Computed values

According to SevenNet-l3i5 (machine-learned potential), Li substituting for Ni in delta-Al3Ni2 (P-3m1) (1 in 12) has a substitution energy of 1.48 eV.
According to DFT (PBEsol), Ru₄Ti₃W (No. 166) (remark: without LO-TO splitting) has a highest zone-center phonon frequency of 259 cm⁻¹.
At the DFT-LDA level, a (001) slab of Zn₃Zr₂ (No. 63) (slab thickness = 8.4 Å) shows a density of states within about 0.2 eV of the Fermi level of 1.172 states/eV per atom.
According to DFT (PBEsol), a neutral oxygen monovacancy (4-fold site) in BiFeO₄ (No. 65) (24 atoms/cell) has a density of states within about 0.4 eV of the Fermi level of 0.434 states/eV per atom, a spin polarisation near the Fermi level of -50.20 % and a largest spin moment on one atom of 2.581 μB.
According to hybrid DFT (HSE06), a (11-20) film of CoIn₂NiSb₂ (approx. thickness: 9 Å, orientation: {110} (parent cubic basis), substitution: Au for outermost Co) has a density of states within about 0.2 eV of the Fermi level of 0.276 states/eV per atom.
According to TM, a (11-20) slab of Ag₂AuPt (No. 166) (slab thickness = 5.6 Å) (remark: doubtful: it includes the strain energy of another functional's geometry) has a surface energy of 1.73 J/m².
At the hybrid DFT (HSE06) level, the (11-20) surface of Pb2O3 (R-3) (5.8 Å film) shows an electron affinity of 4.15 eV.
At the hybrid DFT (HSE06) level, a (100) film of Au₄Cu₅Zn (~13 Å thick, indexed on the ordered crystal's axes, outermost Au replaced by Pt) shows a work function of 4.83 eV.
At the r2SCAN-L level, HfS₂Se₃TeZr₂ (No. 8) (remark: doubtful: it includes the strain energy of another functional's geometry) shows an energy of mixing from HfZr2Se3Te3 and HfZr2Se3S3 in the Cm structure of 4.748 meV/atom.
According to hybrid DFT (HSE06), a neutral nickel monovacancy in NiP₂Si (No. 115) (32 atoms/cell) has a density of states within about 0.4 eV of the Fermi level of 0.282 states/eV per atom.
According to PBEsol+D3, copper-site zinc in AlAu₂CuTe₄ (No. 121) (1/4 substitution) has a density of states within about 0.4 eV of the Fermi level of 0.486 states/eV per atom.
According to DFT (r2SCAN), a (100) slab of AuBaNiSn₂ (No. 129) (slab thickness = 7.0 Å) has a surface energy of 0.74 J/m².